Simulation summary

According to r²SCAN+rVV10, SiH2(NEt2)2 adsorbed on a free monolayer of MoS2, with one top S in 16 missing (coverage 0.72 per nm², intact) (remark: the gap nearly closes, so it's sensitive to the cell and method) has a shortest nonbonded distance from adsorbate H to surface S of 2.71 Å and a largest change in Si-N bond length on adsorption of 0.010 Å.